Within r2SCAN, InAlO3 in R32 (+2.25% uniaxial strain along [0001], other dimensions held) (remark: doubtful) is found to have a directionally averaged hole effective mass (harmonic mean) of 1.763 m_0. Within LDA, ScInAlN3 in No. 156 is found to have a directionally averaged hole effective mass (harmonic mean) of 0.705 m_0. Within PBE, TiSi3O8 in No. 12 (at the lattice parameters of GeSi3O8) is found to have a directionally averaged hole effective mass (harmonic mean) of 1.477 m_0. SnSi2Ge3 in Cc (+1.5% biaxial strain in the (001) plane, other dimensions held) was studied in r2SCAN, where its directionally averaged hole effective mass (harmonic mean) equals 0.102 m_0, its strain energy equals 5.730 meV atom⁻¹ and its mean in-plane normal stress in the tension-positive convention equals 2.673 GPa. wolframite-type MgWO4 in P2/c (-2% biaxial strain in the (010) plane) was studied in PBEsol (remark: doubtful), where its directionally averaged hole effective mass (harmonic mean) equals 3.173 m_0. ScCu2GaO4 in P-3m1 was studied in PBEsol (remark: doubtful), where its directionally averaged hole effective mass (harmonic mean) equals 1.255 m_0. Within PBEsol+U, ordered Ge0.5Si0.5O2 in No. 164 is found to have a directionally averaged hole effective mass (harmonic mean) of 1.808 m_0. Within LDA, RbLuS2 in No. 166 (at the lattice parameters of CsLuS2) is found to have a directionally averaged hole effective mass (harmonic mean) of 0.488 m_0.